Calculated properties

## amorphous Al2O3 with 7.2 F per nm², surface Al atom (bonded to 3 O, and to F of the adsorbate; 2.8 Å below the adsorbate-free surface's top heavy atom) beside reacted XeF2 (split into Xe (with no bond to the surface) and 2 × F (on Al)), coverage 0.90 per nm²
r2SCAN+rVV10 results
remark: one small patch, and a learned potential made the glass; the surface is metastable, as it has a lower form; other products may be lower
shortest bond length Al-O: 1.71 Å
longest bond length Al-O: 1.82 Å
bond length Al-F (to the adsorbate): 1.76 Å